tetragonal ScTi3Ir4 (P4/mmm)
functional: DFT (r2SCAN)
volume: 15.3 Å³ per atom

rhombohedral Na2TcI6 (R-3)
functional: r2SCAN+rVV10
electron mass (in the ab plane): 3.3 m_e
electron mass (along c): 2.4 m_e

NaZn(CO3)(OH) (Pc)
functional: DFT (r2SCAN)
mean electron effective mass: 0.53 electron masses

tetragonal Ba2Ag4Ga3Sn (P-4m2)
functional: DFT (r2SCAN)
resistivity times mean free path along worst axis: 69.0 ×10⁻¹⁶ Ω m²

orthorhombic Ba2TiSe4 (Pnma)
functional: r2SCAN+rVV10
energy above hull: 10 meV/atom
cohesive energy: 4.84 eV/atom
density: 4.96 g/cm³

monoclinic Na3Cr2TiSe6 (C2/m)
functional: DFT (r2SCAN)
electron density of states mass: 1.8 m_e
effective density of conduction states at 300 K: 6e+19 per cm³
distance to the next conduction band of its spin: 0.09 eV
distance to the conduction bottom of the other spin: 0.44 eV
hole mass: 1.4 m_e
hole density of states mass: 1.1 m_e

Tl2MnIn2Cl6 (C2/m)
functional: hybrid DFT (HSE06)
sizes of the largest moments within atomic spheres (Mn): 4.51 μB

hexagonal V4InC2S (P-6m2)
functional: DFT (r2SCAN)
interband ε2 (3 eV): 14
interband ε2 (5 eV): 13

orthorhombic CsCdNpTe3 (Cmcm)
functional: r2SCAN+rVV10 shifted to the HSE06 gap
refractive index at long wavelengths: 2.54
electronic permittivity: 6.44
refractive index at 589 nm: 2.82
birefringence at long wavelengths: 0.257
birefringence at 589 nm: 0.530
onset of direct absorption at 1 per μm: 1.83 eV

TiRh4In3 (I4/mmm)
functional: DFT (r2SCAN)
shear modulus: 72.0 GPa
Young's modulus: 191 GPa
Poisson ratio: 0.32
density: 10.4 g/cm³
hydrostatic bulk modulus: 181 GPa
universal anisotropy index: 0.77

cubic Cu6SnWS8 (F-43m)
functional: DFT (r2SCAN)
mean electron effective mass: 0.25 electron masses

C15H12N6O3Zn (P-1)
functional: DFT (r2SCAN)
r2SCAN gap without the coupling: 3.00 eV